ordered Hf₀.₂Zr₀.₄Ti₀.₄N (I4/mmm), +1.2% (110) biaxial strain
functional: SevenNet-0 (machine-learned potential)
energy relative to the unstrained cell: 5.477 meV/atom
mean in-plane stress, positive in tension: 6.281 GPa